DFT results

At the r2SCAN meta-GGA level, a neutral Sn vacancy (next to 2 Ge and 2 Si) in SnGe6Si in Cm (32-atom cell, from the pure elements) shows a defect formation energy of 2.96 eV.

At the r2SCAN meta-GGA level, a neutral Sn-on-Se antisite in Cu2SnS2Se in Cm (36-atom cell, from the pure elements) shows a defect formation energy of 1.19 eV.

According to HSE06 hybrid DFT, a neutral S vacancy (site 2 of 3) in CdZn5S3Se3 in R3 (24-atom cell, from the pure elements) has a defect formation energy of 3.89 eV.

At the DFT-LDA level, a neutral germanium antisite on the silicon site (Ge(Si)) (site 8 of 9) in SnGe4Si9 in R3m, rhombohedral (42-atom cell, from the pure elements) (remark: doubtful: it includes the strain energy of another functional's geometry) shows a defect formation energy of -0.05 eV.

At the r2SCAN meta-GGA level, a neutral F interstitial in Cr3GaHfSe8 in R3m (26-atom cell, from the pure elements) shows a defect formation energy of -1.14 eV.

At the r2SCAN meta-GGA level, a neutral Ca-on-Cu antisite in quadruple perovskite CaCu3Mn4O12 in Im-3 (40-atom cell, from the pure elements) (remark: doubtful: the cells may be in different spin or electronic states, so their differences needn't come from the stated change) shows a defect formation energy of -4.82 eV.

According to r²SCAN+D3(BJ)-ATM, the neutral gallium self-interstitial (Ga(i)) in Ba3Ru4Ga4 in I-42m, tetragonal (33-atom cell, from the pure elements) (remark: doubtful: it includes the strain energy of another functional's geometry) has a defect formation energy of 1.19 eV.

According to DFT (PBEsol), a neutral missing sodium atom (v(Na)) (next to 4 Bi, 1 Cs and 6 Na) in CsNa5Bi2 in P3m1, trigonal (32-atom cell, from the pure elements) (remark: doubtful) has a defect formation energy of 1.20 eV.

According to r²SCAN+D3(BJ), a neutral scandium antisite on the magnesium site (Sc(Mg)) in MgScTiS4 in Imma, orthorhombic (28-atom cell, from the pure elements) (remark: doubtful: it includes the strain energy of another functional's geometry) has a defect formation energy of -0.74 eV.

According to DFT (PBEsol), a neutral missing tantalum atom (v(Ta)) (next to 1 Ti and 7 W) in TiTa6W5 in Immm, orthorhombic (24-atom cell, from the pure elements) has a defect formation energy of 4.71 eV.

According to DFT (PBEsol), a neutral missing antimony atom (v(Sb)) in RbAlSbH in R3m, rhombohedral (32-atom cell, from the pure elements) (remark: doubtful) has a defect formation energy of 3.10 eV.

At the r2SCAN meta-GGA level, a neutral niobium antisite on the aluminum site (Nb(Al)) (next to 8 Al and 4 Mo) in TiNbMo2Al12 in I4/mmm, tetragonal (32-atom cell, from the pure elements) shows a defect formation energy of 0.64 eV.

At the SevenNet-0 (machine-learned potential) level, a neutral missing molybdenum atom (v(Mo)) in TaNb2W4Mo in Pmmm, orthorhombic (32-atom cell, from the pure elements) shows a defect formation energy of 2.55 eV.

According to DFT-LDA, a neutral indium antisite on the antimony site (In(Sb)) (site 1 of 2) in InSb4Te7 in P-3m1, trigonal (36-atom cell, from the pure elements) (remark: doubtful: it includes the strain energy of another functional's geometry) has a defect formation energy of -0.44 eV.

At the SevenNet-0 (machine-learned potential) level, a neutral sulfur antisite on the silver site (S(Ag)) in AgMnTiS4 in Imma, orthorhombic (28-atom cell, from the pure elements) shows a defect formation energy of 1.05 eV.

According to HSE06 hybrid DFT, a neutral tin antisite on the palladium site (Sn(Pd)) (next to 10 Pd and 2 Sn) in Pd5Sn in R32, rhombohedral (24-atom cell, Sn-rich) (remark: doubtful: it includes the strain energy of another functional's geometry) has a defect formation energy of -1.79 eV.

At the DFT (PBEsol) level, a neutral tantalum antisite on the niobium site (Ta(Nb)) in Ta8Nb2C5 in P-1, triclinic (30-atom cell, from the pure elements) shows a defect formation energy of -0.16 eV.

According to DFT (PBEsol), a neutral In-on-As antisite (site 3 of 8) in In5Al3As8 in Pm (32-atom cell, from the pure elements) (remark: doubtful) has a defect formation energy of 2.28 eV.

According to r2SCAN meta-GGA, a neutral missing manganese atom (v(Mn)) (next to 4 Fe and 4 Mn) in Mn2FeSi in I4/mmm, tetragonal (32-atom cell, from the pure elements) (remark: doubtful: the cell may not be fully relaxed) has a defect formation energy of 0.67 eV.

According to SevenNet-l3i5+D3(BJ) (machine-learned potential), a neutral missing antimony atom (v(Sb)) (next to 2 Se and 4 Te) in Sb2SeTe2 in P-1, triclinic (30-atom cell, from the pure elements) has a defect formation energy of 0.99 eV.

At the r2SCAN meta-GGA level, a neutral copper antisite on the zirconium site (Cu(Zr)) (20-fold site) in ZrCu3 in C2/m, monoclinic (36-atom cell, Zr-rich) shows a defect formation energy of 1.73 eV.

According to DFT-LDA, a neutral missing nitrogen atom (v(N)) (site 3 of 3) in Sc6N5 in C2/m, monoclinic (33-atom cell, Sc-rich) (remark: doubtful: it includes the strain energy of another functional's geometry) has a defect formation energy of 0.00 eV.

At the DFT (PBEsol) level, a neutral missing antimony atom (v(Sb)) in K2ScSbTe4 in P2/m, monoclinic (32-atom cell, from the pure elements) shows a defect formation energy of 2.77 eV.

At the PET-OMat-S (machine-learned potential) level, a neutral missing tantalum atom (v(Ta)) (14-fold site) in a sheet of Ta2Se (54-atom cell, Se-rich) shows a defect formation energy of 2.35 eV.